Computed values

Within LDA, Al₃TcTh₂ (P6₃/mmc, hexagonal) (compare: mixture) is found to have a volume in LDA of 19.60 Å³ per atom and a formation energy in LDA of -0.423 eV per atom. VHfSi (P4/nmm, tetragonal) (compare: elements) was studied in LDA, where its volume in LDA equals 15.14 Å³ per atom and its formation energy in LDA equals -0.770 eV per atom.